Computed values

HSE06 gives an interfacial N dangling bond backed by three Ga, with F added, in Si₃N₄ on the polar faces of GaN (1.0 Å from the Si₃N₄/N-face GaN(0001̄) interface (interface 2), on the GaN side) (remark: one site in one model; the site was built around H, so may be tight; a lower structure may be missing; the passivant doesn't stay bonded at the defect; the defect moves or rebonds away from this site; its depth differs with its charge; not checked against measurements) a fluorine binding energy (> 0 if bound) relative to the interstitial 4.9 Å within GaN, EF at mid-gap of GaN of 2.75 eV and a fluorine binding energy (> 0 if bound) relative to the interstitial 4.9 Å within GaN, EF at the CBM of GaN of 2.75 eV.